formula, symmetry, system, method, remark, top zone-centre optical mode [cm^-1]
Cd3MgZn2O6, P31m, +1% uniaxial strain along [11-20], r2SCAN, without LO-TO splitting, 555